Calculated properties

an extra Sb atom in amorphous Al2O3, charge 0, mean over cells' lowest sites
functional: r2SCAN
remark: this method missed its lab check; a learned potential made the glass
distance between Sb and the closest atom: 2.13 Å

AlAs (F-43m), Sb on As's site at the antiphase boundary on (110), after sliding sideways from the ideal structure, charge 0
functional: r2SCAN
nearest-neighbour distance of Sb at the site closest to the fault plane: 2.609 Å
shortest bond length of Sb in the bulk-like region away from the fault: 2.603 Å
relaxation volume Ω_rel in the bulk-like region distant from the fault: 11.6 Å^3

Cu (Fm-3m), Sb solute substituting for Cu at the 60° dislocation with Burgers vector 1/2⟨110⟩, b = 1/2⟨110⟩, line direction ⟨110⟩, slip plane (111), defect spacing of 7.6 Å along the line
functional: PBEsol
nearest-neighbor distance of Sb at the dislocation core: 2.56 Å
Löwdin atomic charge of Sb at the dislocation core: -0.73 e
separation between the most favourable binding site and the centre of the dislocation core: 3.5 Å
ΔV/V (Voronoi) of its most favorable site in the clean core: 5.9 %

Al (Fm-3m), Sb replacing Al at the peak of the γ-surface path for a 1/6[11-2] displacement on (111)
functional: r2SCAN
nearest-neighbour distance of Sb at the site closest to the fault plane: 2.885 Å
shortest bond length of Sb in the bulk-like region away from the fault: 2.906 Å
relaxation volume Ω_rel in the bulk-like region distant from the fault: 12.0 Å^3